Calculated properties

manganese osmium silicide (Mn₂OsSi) [F4̄3m] was studied in PBEsol, where its θD from elastic constants equals 499.7 K.
Within PBEsol, Hf3V2In3 [Immm] is found to have a θD from elastic constants of 235.4 K.